initially bare tetragonal SrTiO3(001), TiO2-ended, after adsorbing 9.9 HCl per nm², 1.21 nm² cell
functional: RPBE//r²SCAN+rVV10
remark: a rebuilt layer, which a real surface needn't reach
surface-modification-induced change in vacuum level relative to the electrostatic potential at the slab center: 1.75 eV